Simulation summary

Q: What does r2SCAN meta-GGA give for the 2H-Si0.5Ge0.5(11-20) surface (slab thickness 7.8 Å, H-passivated)?
A: The distance between the film's outermost nuclei other than H is 5.804 Å and the shortest distance between two atoms other than H is 2.382 Å.

Task: estimate the DFT (PBE) result for the ordered Sn0.5Ge0.5(001) surface (space group No. 51) (slab thickness 12.5 Å, H-passivated).
Answer: distance between the film's outermost nuclei other than H 10.64 Å and shortest distance between two atoms other than H 2.578 Å

Task: estimate the DFT (PBEsol) result for the c-Si(111) surface (slab thickness 12.6 Å, H-passivated).
Answer: distance between the film's outermost nuclei other than H 10.14 Å and shortest distance between two atoms other than H 2.346 Å

Q: What does DFT (PBEsol) give for a (10-10) slab of lonsdaleite (C) (slab thickness 8.7 Å, H-passivated)?
A: The distance between the film's outermost nuclei other than H is 7.173 Å and the shortest distance between two atoms other than H is 1.525 Å.

Q: What does r2SCAN meta-GGA give for the Ge-IV(110) surface (slab thickness 4.9 Å, H-passivated)?
A: The distance between the film's outermost nuclei other than H is 4.687 Å and the shortest distance between two atoms other than H is 2.399 Å.

Task: estimate the r2SCAN meta-GGA result for the (10-10) surface of 2H-SiC (space group P63mc) (8.0 Å film, hydrogen-capped).
Answer: distance between the film's outermost nuclei other than H 6.165 Å and shortest distance between two atoms other than H 1.869 Å